Simulation summary

Calculations on FeOCl-type titanium nitride iodide with r2SCAN+rVV10 yield a gap slope with pressure of -28.8 meV/GPa, a computed gap slope with log volume of 0.94 eV, a computed least direct gap slope with log volume of 0.94 eV and a hydrostatic bulk modulus of 32.6 GPa.
With r2SCAN, we obtain for intermetallic Y₃Cu₂Ag₃ [P-62m, hexagonal] a bulk modulus of 75 GPa.